| Crystal | Theory | Result |
|---|---|---|
| P4/nmm PbClF(001) on R-3m LiCoO2(10-14) | r2SCAN+rVV10 with HSE06 band edges | valence band offset Ev(PbClF) − Ev(LiCoO2) -1.83 eV |
| Pnma SrCaSn(001) on P63mc CdSe(0001)A | r2SCAN+rVV10 with HSE06 band edges | valence band offset Ev(SrCaSn) − Ev(CdSe) 1.86 eV; conduction band offset Ec(SrCaSn) − Ec(CdSe) 1.02 eV |